First-principles data

crystal	space group	case	method	remark	result
α-Al<sub>2</sub>O<sub>3</sub>	-	point defect Rh<sub>Al</sub>, charge +2, spin 1, about C1 symmetry, nucleus: O with 3 Al at 1.88 to 2.03 Å and 1 Rh at 1.94 Å, 1.94 Å from the atom with the most spin	DD-PBE0 on HSE06 geometries	the sign means little, as η is near 1	eQV_zz/h at the ¹⁷O nucleus -5.76 MHz
polar orthorhombic HfO<sub>2</sub>	Pca2<sub>1</sub>	point defect Ta<sub>Hf</sub>, charge -2, spin 1/2, about C1 symmetry, nucleus: O with 4 Hf at 2.13 to 2.25 Å, 3.67 Å from the atom with the most spin	r2SCAN on HSE06 geometries	this charge is never the stable one; the electron may be partly the host's own	eQV_zz/h at the ¹⁷O nucleus -1.60 MHz; Voronoi spin population of the atom 0.021 electrons
monoclinic Ga<sub>2</sub>O<sub>3</sub>	-	Al<sub>Ga</sub>-Mg<sub>Ga</sub> complex, charge +1, spin 1, on the Ga site with 6 O at a mean 2.00 Å and the Ga site with 6 O at a mean 2.00 Å, about C1 symmetry, nucleus: O with 2 Ga at 1.92 to 2.11 Å and 1 Mg at 2.14 Å, with the most spin	r2SCAN on HSE06 geometries	-	eQV_zz/h at the ¹⁷O nucleus -11.5 MHz; Voronoi spin population of the atom 0.757 electrons
monoclinic ZrO<sub>2</sub>	P2<sub>1</sub>/c	N<sub>O</sub>-Y<sub>Zr</sub> complex, charge -1, spin 1/2, on the O site with 4 Zr at a mean 2.21 Å, about C1 symmetry, nucleus: O with 3 Zr at 2.14 to 2.21 Å and 1 Y at 2.25 Å, 2.75 Å from the atom with the most spin	r2SCAN on HSE06 geometries	this charge is never the stable one	eQV_zz/h at the ¹⁷O nucleus 1.33 MHz; Voronoi spin population of the atom 0.024 electrons
HfZrO<sub>4</sub>	Pc	Al<sub>Zr</sub>-C<sub>O</sub> complex, polar orthorhombic phase, Hf and Zr in alternate (001) planes, charge 0, spin 1/2, on the O site with 1 Hf and 2 Zr at a mean 2.11 Å, about C1 symmetry, nucleus: O with 1 Zr at 2.03 Å and 2 Hf at 2.04 to 2.12 Å, 3.07 Å from the atom with the most spin	PBEsol on HSE06 geometries	the sign means little, as η is near 1	eQV_zz/h at the ¹⁷O nucleus -0.70 MHz
tetragonal SrTiO3	I4/mcm	Os on Ti's site, charge +3, spin 1/2, about C1 symmetry, nucleus: O with 1 Os at 1.87 Å, 1 Ti at 2.16 Å and 2 Sr at 2.81 to 2.82 Å, 1.87 Å from the atom with the most spin, mean of 2 alike	DD-PBE0 on HSE06 geometries	some of the distortion may be the host's own; the sign means little, as η is near 1	eQV_zz/h at the ¹⁷O nucleus 3.35 MHz
hafnon (HfSiO<sub>4</sub>)	-	B<sub>Si</sub>-H<sub>i</sub> complex, charge +1, spin 1/2, about C1 symmetry, nucleus: O with 1 Si at 1.63 Å and 2 Hf at 2.09 to 2.33 Å, 2.87 Å from the atom with the most spin	r2SCAN on HSE06 geometries	the sign means little, as η is near 1	eQV_zz/h at the ¹⁷O nucleus -2.54 MHz
bixbyite Y<sub>2</sub>O<sub>3</sub>	-	Ca<sub>Y</sub>-Vac<sub>O</sub> complex, charge 0, spin 1/2, on the Y site with 6 O at a mean 2.28 Å, about C1 symmetry, nucleus: O with 4 Y at 2.25 to 2.32 Å, 4.54 Å from the atom with the most spin	r2SCAN on HSE06 geometries	-	eQV_zz/h at the ¹⁷O nucleus 0.59 MHz; Voronoi spin population of the atom 0.037 electrons
ZrSiO4	I41/amd	F on O's site next to P on Si's site, charge -1, spin 1/2, about C1 symmetry, nucleus: O with 1 Si at 1.62 Å and 2 Zr at 2.21 to 2.24 Å, 5.65 Å from the atom with the most spin	DD-PBE0 on HSE06 geometries	this charge is never the stable one; the sign means little, as η is near 1	eQV_zz/h at the ¹⁷O nucleus -2.85 MHz
MgO	Fm-3m	Al on Mg's site next to a vacancy of Mg, charge +1, spin 1, about C2v symmetry, nucleus: O with 6 Mg at 2.08 to 2.16 Å, 2.93 Å from the atom with the most spin, mean of 4 alike	r2SCAN on HSE06 geometries	-	eQV_zz/h at the ¹⁷O nucleus -0.77 MHz; Voronoi spin population of the atom 0.037 electrons
alpha-quartz SiO2	P3221	S on O's site next to a vacancy of O, charge -1, spin 1/2, about C1 symmetry, nucleus: O with 2 Si at 1.60 to 1.62 Å, 3.17 Å from the atom with the most spin	r2SCAN on HSE06 geometries	a lower, rearranged state exists	eQV_zz/h at the ¹⁷O nucleus -5.34 MHz; Voronoi spin population of the atom 0.032 electrons